Simulation summary

| formula | theory | remark | result |
|---|---|---|---|
| one Br atom on free-standing monolayer h-BN with a four-atom hole (one N and its three neighbours) whose 6 rim atoms are replaced by O | r²SCAN+rVV10 | r2SCAN+rVV10 missed the one such barrier measured | saddle-point energy for passage through the sheet relative to the isolated atom 1.39 eV; energy relative to ½ Br2 (at the transition state for passing through) 2.55 eV; energy relative to an adatom on the pristine sheet (at the transition state for passing through) 1.92 eV |
| one Ta atom on suspended single-layer 1H-MoS2 with one O substituting for S on the upper side | RPBE on r²SCAN+rVV10 geometries | the same calculation in r2SCAN+rVV10 missed its lab check | saddle-point energy for permeation relative to the free atom -1.20 eV; ΔE_TS for passing through the sheet (ref. adatom on pristine sheet) 1.11 eV |
| one Hf atom on free-standing monolayer 1H-MoS2 with a vacancy of one Mo and all its six S neighbours | rev-vdW-DF2 on r²SCAN+rVV10 geometries | the same calculation in r2SCAN+rVV10 missed its lab check; may not be converged; the empty opening is metastable | saddle-point energy for permeation relative to the free atom -8.62 eV; ΔE_TS for passing through the sheet (ref. adatom on pristine sheet) -6.00 eV |
| W adatom on porous free-standing graphene lacking one six-atom ring, the 6 dangling-bond edge atoms each capped by one F | HSE06+rVV10 on r²SCAN+rVV10 geometries | the same calculation in r2SCAN+rVV10 missed its lab check; the highest hop lies on one face, not in the crossing | saddle-point energy for permeation relative to the free atom 0.14 eV; ΔE_TS for passing through the sheet (ref. adatom on pristine sheet) 0.69 eV |
| one Ca atom on free-standing monolayer 1H-MoS2 with two neighbouring S vacancies in the upper face | RPBE on r²SCAN+rVV10 geometries | the same calculation in r2SCAN+rVV10 missed its lab check | saddle-point energy for permeation relative to the free atom 2.94 eV; ΔE_TS for passing through the sheet (ref. adatom on pristine sheet) 3.69 eV |
| one Li atom on free-standing monolayer 1T-HfSe2 with one Se vacancy in the upper face | rev-vdW-DF2 on r²SCAN+rVV10 geometries | the same calculation in r2SCAN+rVV10 missed its lab check; may not be converged | saddle-point energy for permeation relative to the free atom -0.85 eV; ΔE_TS for passing through the sheet (ref. adatom on pristine sheet) 1.82 eV |
| Mo adatom on free-standing 1H-WS2 monolayer with a WS_3 vacancy cut from the upper face, one W removed with three of its S neighbours | r²SCAN+rVV10 | this method missed its lab check; the top is a crossing of two electronic states | saddle-point energy for permeation relative to the free atom -6.46 eV; energy at the through-sheet saddle point with respect to bulk molybdenum -0.47 eV; ΔE_TS for passing through the sheet (ref. adatom on pristine sheet) -5.65 eV |
| Ti single atom + V_S(top) in free-standing GaS monolayer | rev-vdW-DF2 on r²SCAN+rVV10 geometries | the same calculation in r2SCAN+rVV10 missed its lab check | saddle-point energy for permeation relative to the free atom -2.39 eV; ΔE_TS for passing through the sheet (ref. adatom on pristine sheet) -0.97 eV |
| one Ga atom on free-standing graphene with a trivacancy | HSE06+rVV10 on r²SCAN+rVV10 geometries | the same calculation in r2SCAN+rVV10 missed its lab check; the path didn't fully converge | saddle-point energy for permeation relative to the free atom -3.15 eV; ΔE_TS for passing through the sheet (ref. adatom on pristine sheet) -2.15 eV |
| one Al adatom on free-standing monolayer 1H-MoS2 with a 21.8° pentagon-heptagon tilt boundary containing S-S bonds | HSE06+rVV10 on r²SCAN+rVV10 geometries | the same calculation in r2SCAN+rVV10 missed its lab check; the highest hop lies on one face, not in the crossing | saddle-point energy for permeation relative to the free atom -2.66 eV; ΔE_TS for passing through the sheet (ref. adatom on pristine sheet) -0.98 eV |
| one Li atom on free-standing pristine monolayer 1H-MoS2, at 2% biaxial tension | rev-vdW-DF2 on r²SCAN+rVV10 geometries | the same calculation in r2SCAN+rVV10 missed its lab check; the saddle is unconfirmed | saddle-point energy for permeation relative to the free atom 1.98 eV |
| one K atom on free-standing monolayer 1H-MoSe2 with two Se vacancies, one in each face and as close as they can be | HSE06+rVV10 on r²SCAN+rVV10 geometries | the same calculation in r2SCAN+rVV10 missed its lab check; the highest hop lies on one face, not in the crossing | saddle-point energy for permeation relative to the free atom 0.93 eV; ΔE_TS for passing through the sheet (ref. adatom on pristine sheet) 2.51 eV |